Ag2AlBSe4 (space group I-4), temperature: 300 by Boltzmann equation in PBEsol -> directionally averaged lattice thermal conductivity κl at room temperature from the phonon BTE with PBEsol force constants 0.75 W/m·K, smallest principal value of the PBEsol BTE lattice thermal conductivity tensor at room temperature 0.59 W/m·K, κL,max/κL,min at room temperature from the PBEsol phonon BTE 1.40, average phonon linewidth-to-frequency ratio at room temperature from the Boltzmann transport equation with PBEsol 4.30 %, interband tunnelling share of κ_lat at room temperature (Boltzmann equation, PBEsol functional) 20.00 %
9R-barium metagermanate, temperature: 300 by Boltzmann equation in PBEsol -> directionally averaged lattice thermal conductivity κl at room temperature from the phonon BTE with PBEsol force constants 3.48 W/m·K, smallest principal value of the PBEsol BTE lattice thermal conductivity tensor at room temperature 3.28 W/m·K, κL,max/κL,min at room temperature from the PBEsol phonon BTE 1.09, average phonon linewidth-to-frequency ratio at room temperature from the Boltzmann transport equation with PBEsol 2.70 %, interband tunnelling share of κ_lat at room temperature (Boltzmann equation, PBEsol functional) 11.38 %